Simulation summary

formula & symmetry & method & result & observed \\
\hline
monoclinic V$_8$Mn$_3$K$_2$O$_{17}$ & C2, no. 5 & r²SCAN+U & enthalpy of formation -2.35 eV per atom & - \\
rhombohedral MnAgCl$_3$ & R-3, no. 148 & r²SCAN+U+rVV10 & V/N 22.0 A^3/atom & - \\
orthorhombic CrAsTe & Pca2$_1$, no. 29 & PBE & mass density 6.49 g/cm³; energy relative to the most stable decomposition products 24 meV/atom; E$_{coh}$ 3.31 eV per atom & - \\
CaAl2Te4 & I-4 & HSEsol & calculated band-gap energy 3.01 eV & - \\
monoclinic CrFeO$_3$ & C2/m, no. 12 & r²SCAN+U & mass density 4.79 g/cm³; energy relative to the most stable decomposition products 38 meV/atom & CrFeO3 (R-3c): density 5 g/cm³ \\
matlockite-type BaClF & P4/nmm & DD-r²SCANH with spin-orbit coupling & calculated band-gap energy 8.62 eV & - \\
Rb3LiSn4 & No. 4 & r²SCAN & V/N 42.0 A^3/atom & - \\
cubic BiCs$_3$F$_6$ & Fm-3m, no. 225 & PBE & calculated band-gap energy 4.52 eV & - \\